Calculated properties

[RPBE on r2SCAN geometries] Ga atom occupying an W site in amorphous W₆₄B₂₀N₁₆, averaged over the different sites (remark: not checked against measurements; a learned potential made the glass; only 2 sites gave a value; sites were chosen for an easy hop of the host's atom): defect-pair binding energy with a neighbouring V_W (positive: attractive, negative: repulsive) = 0.37 eV, migration barrier into a neighboring W vacancy = 0.19 eV, activation energy offset from tungsten self-diffusion by vacancy hopping (migration energy difference minus vacancy binding energy) = -0.89 eV